Simulation summary

* orthorhombic Al2Se2Te (#71): HISS average volume per atom 23.5 A^3/atom
* RuPb2 (I4/mcm): HISS average volume per atom 21.1 A^3/atom
* monoclinic Ag7Cu2 (#12): DFT-r2SCAN average volume per atom 16.0 A^3/atom
* orthorhombic W5Ag3 (#71): DFT-PBEsol average volume per atom 15.9 A^3/atom